Simulation summary

amorphous gallium zinc oxide (Ga:Zn = 1:5 in atomic ratio) with interstitial fluorine, site of a threefold-coordinated fluoride anion at charge -1, F–Zn distances of 2.01, 2.09 and 2.14 Å, Fermi energy at the conduction band edge, with respect to ½F2 by HSE06 (relaxed in HSE06) (remark: a learned potential made the glass; not checked against measurements; one site in one model) → formation energy in charge state -1 -3.37 eV
half-Heusler MgNiBi by DFT-PBEsol → a-axis lattice constant 6.1803 Å; vs measured: a = 6.166 Å (cubic fluorite-like)
otherwise H-terminated Si0.5Ge0.5(001)-(2×1), reaction Cl* + H* → HCl(g) (recombinative desorption) at the two atoms of one dimer (Si-Cl and Si-H), slab model with a 2.46 nm² lateral cell by RPBE//r2SCAN+rVV10 (remark: r2SCAN+rVV10 missed its lab check on barriers; no saddle was found; one random arrangement of the alloy) → activation energy 2.42 eV
CHCCHCCHCHO on the (0001) surface of ruthenium by rev-vdW-DF2 (remark: this method missed its lab check) → E_ads (negative if bound) -6.42 eV, energy of formation from CH4(g), H2O(g) and H2(g) 5.22 eV
EtOH adsorbed on bare amorphous InGaZnO4, not dissociated, surface concentration 0.86E14 cm-2 by r2SCAN+rVV10 (remark: one small patch, and a learned potential made the glass) → distortion energy of the surface on adsorption 0.32 eV, deformation energy of the adsorbate 0.11 eV, adsorbate-surface interaction energy E_int at the adsorbed geometry -2.15 eV, E_ads,nl (nonlocal dispersion part of the adsorption energy) -0.23 eV
SiO2/4H-SiC (polar faces, model 3), C atom (bonded to 1 F at 1.43 Å and 3 Si at 1.88 to 1.90 Å; bonded to the added F; 0.8 Å into the 4H-SiC from the interface at the C face (000-1) of 4H-SiC) at a C dangling bond (backed by three Si) with added F (charge -2; 0.1 Å into the 4H-SiC from the interface at the C face (000-1) of 4H-SiC) in a stack by PBEsol ΔSCF on HSE06 geometries (remark: atoms' shifts narrowly missed their lab check; one small model of the interface) → defect-induced shift in the C 1s binding energy of the same atom 0.73 eV, C 1s chemical shift due to initial-state effects, relative to the same atom in the defect-free system 0.75 eV, contribution of final-state screening to the carbon 1s XPS shift compared with the same atom without the defect -0.02 eV
CuAl2-type AgIn2, geometry optimized at the r²SCAN level by DFT-PBEsol → ρλ along the a axis at constant λ 9.41 ×10⁻¹⁶ Ω m², product of bulk resistivity and electron mean free path for current along c, with constant mean free path 9.96 ×10⁻¹⁶ Ω m², resistivity-mean free path product ρλ in the constant-λ approximation (from the orientationally averaged conductivity) 9.58 ×10⁻¹⁶ Ω m²
HZO (HfZrO4) in P2_1, carbon interstitial (C(i)), ordered phase of the alloy, optimal growth conditions for incorporation, C chemical potential 0 eV relative to its elemental reference by r2SCAN with HSE06 band edges (remark: a lower state may be missing; not checked against measurements) → formation energy at the VBM for charge state +3 -2.69 eV, formation energy at the VBM for charge state +2 -0.45 eV, formation energy at the VBM for charge state +1 2.73 eV, formation energy at the VBM for charge state 0 5.99 eV, formation energy at the VBM for charge state -1 9.38 eV, formation energy at the VBM for charge state -2 13.22 eV